Computed values

With DFT-PBEsol, we obtain for the (110) surface of TiCo2Al3 [P4/mmm] (9.9 Å film) a surface energy σ of 2.24 J m-2.